Calculated properties

Te4As3PI4 (space group P3m1) / PET-OMat-S+D3(BJ) (machine-learned potential) / shear modulus (Hill average) 12.55 GPa / Young's modulus (Hill average) 31.44 GPa / elastic constant C11 57.44 GPa / elastic constant C12 15.13 GPa / elastic constant C13 6.68 GPa / elastic constant C33 30.31 GPa
Zn2BaCs2Se3S (space group Cm, monoclinic) / PET-OMat-S (machine-learned potential) / shear modulus (Hill average) 11.05 GPa / Young's modulus (Hill average) 27.72 GPa / Poisson's ratio (Hill average) 0.255 / longitudinal speed of sound in a polycrystal 2.795 km/s / transverse speed of sound in a polycrystal 1.604 km/s / elastic Debye temperature 162.9 K
Zn2Cd2Mg2SeS5 (space group P1, triclinic) / SevenNet-l3i5 (machine-learned potential) / shear modulus (Hill average) 18.44 GPa / Young's modulus (Hill average) 49.84 GPa / highest zone-centre vibration of the computed cell 332.1 cm⁻¹ / energy of mixing from MgCdZnSe3 and MgCdZnS3 in the Cm structure -0.002 meV/atom / Poisson's ratio (Hill average) 0.351 / longitudinal speed of sound in a polycrystal 4.624 km/s
MgRb4P2 (space group R-3m, rhombohedral) / PET-MAD-S 1.6 (machine-learned potential) / shear modulus (Hill average) 5.70 GPa / Young's modulus (Hill average) 15.10 GPa / elastic constant C11 22.97 GPa / elastic constant C12 10.15 GPa / elastic constant C13 7.80 GPa / elastic constant C33 32.41 GPa
Zn3BeSeTe3 (space group Pmm2, orthorhombic) / DFT-PBEsol / shear modulus (Hill average) 28.27 GPa / Young's modulus (Hill average) 72.40 GPa / Poisson's ratio (Hill average) 0.281 / longitudinal speed of sound in a polycrystal 4.082 km/s / transverse speed of sound in a polycrystal 2.254 km/s
CsRbNa2Ti2O6 (space group Amm2) / MACE-MPA-0 (machine-learned potential) / shear modulus (Hill average) 15.88 GPa / Young's modulus (Hill average) 43.11 GPa / highest zone-centre vibration of the computed cell 766.8 cm⁻¹ / Poisson's ratio (Hill average) 0.357 / longitudinal speed of sound in a polycrystal 4.267 km/s / transverse speed of sound in a polycrystal 2.010 km/s
RhIrMo2 (space group P4/mmm, tetragonal) / PET-MAD-S 1.6 (machine-learned potential) / shear modulus (Hill average) 132.7 GPa / Young's modulus (Hill average) 337.8 GPa / elastic constant C11 355.4 GPa / elastic constant C12 211.8 GPa / elastic constant C13 175.3 GPa / elastic constant C33 392.0 GPa
YMgNO (space group Pmc2_1, orthorhombic) / SevenNet-0 (machine-learned potential) / shear modulus (Hill average) 40.60 GPa / Young's modulus (Hill average) 108.9 GPa / Poisson's ratio (Hill average) 0.341 / longitudinal speed of sound in a polycrystal 6.488 km/s / transverse speed of sound in a polycrystal 3.188 km/s / elastic Debye temperature 433.3 K
Ag2ZnSiSe4 (space group I-4) / PET-MAD-S 1.6 (machine-learned potential) / shear modulus (Hill average) 13.91 GPa / Young's modulus (Hill average) 38.44 GPa / elastic constant C11 71.79 GPa / elastic constant C12 50.01 GPa / elastic constant C13 46.55 GPa / elastic constant C33 59.97 GPa
GaPt2La (space group R-3m, rhombohedral) / PET-OMAD-S (machine-learned potential) / shear modulus (Hill average) 23.10 GPa / Young's modulus (Hill average) 64.44 GPa / elastic constant C11 154.1 GPa / elastic constant C12 88.87 GPa / elastic constant C13 75.95 GPa / elastic constant C33 133.2 GPa
W3NiTiHf (space group R3m, rhombohedral) / PET-OMat-S (machine-learned potential) / shear modulus (Hill average) 70.70 GPa / Young's modulus (Hill average) 189.5 GPa / highest zone-centre vibration of the computed cell 288.7 cm⁻¹ / energy of mixing from HfTiNi4 and HfTiW4 in the F-43m structure 103.4 meV/atom / Poisson's ratio (Hill average) 0.340 / longitudinal speed of sound in a polycrystal 4.598 km/s
AuMgBa2 (space group P4/mmm, tetragonal) / PET-MAD-S 1.6 (machine-learned potential) / shear modulus (Hill average) 11.76 GPa / Young's modulus (Hill average) 30.26 GPa / elastic constant C11 39.55 GPa / elastic constant C12 13.80 GPa / elastic constant C13 19.21 GPa / elastic constant C33 29.88 GPa
Zr3HfO (space group Pm-3m, cubic) / MACE-MPA-0 (machine-learned potential) / shear modulus (Hill average) 52.64 GPa / Young's modulus (Hill average) 138.4 GPa / elastic constant C11 164.7 GPa / elastic constant C12 104.8 GPa / elastic constant C44 76.80 GPa / Poisson's ratio (Hill average) 0.315
Hf4AuC2S (space group P-6m2) / MACE-MPA-0 (machine-learned potential) / shear modulus (Hill average) 82.10 GPa / Young's modulus (Hill average) 211.0 GPa / elastic constant C11 287.9 GPa / elastic constant C12 104.1 GPa / elastic constant C13 110.5 GPa / elastic constant C33 250.5 GPa
CaSrO2 (space group R-3m, rhombohedral) / rigid-ion Morse (force field) / shear modulus (Hill average) 52.00 GPa / Young's modulus (Hill average) 132.0 GPa / elastic constant C11 158.9 GPa / elastic constant C12 54.12 GPa / elastic constant C13 71.01 GPa / elastic constant C33 147.0 GPa
MnGaAl (space group P42/mmc) / DFT-r2SCAN (remark: doubtful) / shear modulus (Hill average) 64.45 GPa / Young's modulus (Hill average) 157.8 GPa / elastic constant C11 219.3 GPa / elastic constant C12 -10.36 GPa / elastic constant C13 43.04 GPa / elastic constant C33 292.7 GPa
WTi3O8 (space group Immm, orthorhombic) / DFT-PBEsol (remark: doubtful) / shear modulus (Hill average) 103.0 GPa / Young's modulus (Hill average) 269.5 GPa / Poisson's ratio (Hill average) 0.308 / longitudinal speed of sound in a polycrystal 7.897 km/s / transverse speed of sound in a polycrystal 4.161 km/s / elastic Debye temperature 630.7 K
PbFrF3 (space group R3c, rhombohedral) / PET-MAD-S 1.6 (machine-learned potential) (remark: doubtful) / shear modulus (Hill average) 19.72 GPa / Young's modulus (Hill average) 51.90 GPa / elastic constant C11 71.72 GPa / elastic constant C12 31.27 GPa / elastic constant C13 38.29 GPa / elastic constant C33 64.42 GPa
SrMgAl3 (space group I-4m2) / SevenNet-0 (machine-learned potential) / shear modulus (Hill average) 15.17 GPa / Young's modulus (Hill average) 40.63 GPa / elastic constant C11 59.06 GPa / elastic constant C12 26.70 GPa / elastic constant C13 36.31 GPa / elastic constant C33 65.63 GPa
Ru3Ta2Ti (space group P4/mmm, tetragonal) / PET-OMAD-S (machine-learned potential) / shear modulus (Hill average) 72.77 GPa / Young's modulus (Hill average) 198.3 GPa / elastic constant C11 343.7 GPa / elastic constant C12 149.0 GPa / elastic constant C13 219.3 GPa / elastic constant C33 300.3 GPa
Al3In2P2Sb3 (space group R3m, rhombohedral) / PET-OMat-S (machine-learned potential) / shear modulus (Hill average) 26.01 GPa / Young's modulus (Hill average) 66.64 GPa / elastic constant C11 86.61 GPa / elastic constant C12 32.10 GPa / elastic constant C13 29.42 GPa / elastic constant C33 102.7 GPa
InCa2SbO6 (space group C2/m, monoclinic) / MACE-MPA-0 (machine-learned potential) / shear modulus (Hill average) 63.08 GPa / Young's modulus (Hill average) 163.9 GPa / Poisson's ratio (Hill average) 0.299 / longitudinal speed of sound in a polycrystal 6.494 km/s / transverse speed of sound in a polycrystal 3.476 km/s / elastic Debye temperature 489.9 K
Fe3MoSi2 (space group P4/mmm, tetragonal) / MACE-MPA-0 (machine-learned potential) / shear modulus (Hill average) 128.3 GPa / Young's modulus (Hill average) 323.6 GPa / elastic constant C11 390.1 GPa / elastic constant C12 122.1 GPa / elastic constant C13 161.2 GPa / elastic constant C33 363.2 GPa
MnCoZn4 (space group P4/mmm) / SevenNet-l3i5 (machine-learned potential) (remark: doubtful: it relaxed to a cell whose proportions differ from the given one's by over 8%) / shear modulus (Hill average) 17.00 GPa / Young's modulus (Hill average) 48.27 GPa / elastic constant C11 154.6 GPa / elastic constant C12 67.74 GPa / elastic constant C13 88.20 GPa / elastic constant C33 113.5 GPa